Simulation summary

[dielectric-dependent range-separated hybrid r²SCAN] oxygen adatom on a single layer of WSi₂N₄ in vacuum, with no substrate (remark: an unsure charge correction; such values missed their lab check): (1−/2−) CTL above the VBM = 1.94 eV, (1−/2−) CTL below the CBM = 1.32 eV, Fermi-level position of the -1/-2 charge-state transition, with the vacuum level as zero = -3.85 eV
[DD-RSH-CAM] cubic strontium titanate [Pm3̄m], interstitial C (Cᵢ) (remark: the perfect host is probably unstable at 0 K; a lower state may be missing; this method missed its lab check): (1−/2−) CTL above the VBM = 3.87 eV, (1−/2−) CTL below the CBM = 0.39 eV